Computed values

Formula, Space group, Case, Functional, Remark, Substitutional energy [eV]
MgYIn, P31m, "Mn substituting for Mg, 1 in 9", PET-OMat-S (machine-learned potential), -, 1.00
ZnIrMg4, I4/m, "rhodium-for-iridium substitution (RhIr), on 1 of 10 sublattice sites", PET-OMAD-S (machine-learned potential), -, -0.16
Al2GaCo3, P4/mmm, "lead-for-gallium substitution (PbGa), on 1 of 4 sublattice sites", r2SCAN+rVV10, doubtful: it includes the strain energy of another functional's geometry, 2.88
ordered In0.5Ga0.5P0.5Sb0.5, P-4m2, "silicon-for-antimony substitution (SiSb) (next to 4 Ga), on 1 of 8 sublattice sites", MACE-MPA-0+D3(BJ) (machine-learned potential), -, 0.45
GaCu3Mg2, P6_3/mmc, "mercury-for-gallium substitution (HgGa), on 1 of 6 sublattice sites", hybrid DFT (HSE06), doubtful: it includes the strain energy of another functional's geometry, 0.76
D022 Pt3V, -, "iridium-for-platinum substitution (Ir_{Pt}) (site 2 of 2), on 1 of 24 sublattice sites", DFT (r2SCAN), -, 0.38
In9Mg2Sr3, C2/m, "germanium-for-indium substitution (GeIn) (8-fold site), on 1 of 18 sublattice sites", hybrid DFT (HSE06), -, 0.46
AlZr4N3, P6_3/mmc, "carbon-for-nitrogen substitution (CN) (site 1 of 2), on 1 of 18 sublattice sites", MACE-MPA-0 (machine-learned potential), -, 1.23